Computed values

[PBEsol+D3(BJ)] monoclinic Al2Ga2SbP3 (Pm) (remark: doubtful: it includes the strain energy of another functional's geometry): ΔH_mix relative to GaAlSb2 (R3m) and GaAlP2 (R3m) = 41.77 meV per atom